monolayer of MoS2, then modified (S replaced by 2 O: 2.9 per nm²), recoil ejection of S from the surface, kick along the outward normal to the S atom, which has 4 S-Mo bonds to the surface and lies 2.17 Å below the highest atom, 1.40 nm² cell at 0 K, one trajectory after a recoil of 7.75 eV
functional: r2SCAN molecular dynamics
mag. moment on the S (atomic spheres, 106.12 fs): 1.10 μ_B
mag. moment on the S (atomic spheres, 130.12 fs): 1.12 μ_B
mag. moment on the S (atomic spheres, 151.12 fs): 1.13 μ_B
mag. moment on the S (atomic spheres, 172.12 fs): 1.13 μ_B

clean Cu(111) + 1.5 S/nm², recoil ejection of S from the surface, outermost surface S, 3-fold coordinated to Cu, one run after a 5.005 eV kick straight out along the normal, lateral cell area 0.66 nm², 0 K
functional: r2SCAN molecular dynamics
mag. moment on the S (atomic spheres, 9.82 fs): 0.00 μ_B
mag. moment on the S (atomic spheres, 22.25 fs): 0.00 μ_B
mag. moment on the S (atomic spheres, 39.49 fs): 0.70 μ_B
mag. moment on the S (atomic spheres, 63.18 fs): 0.91 μ_B
mag. moment on the S (atomic spheres, 92.91 fs): 0.98 μ_B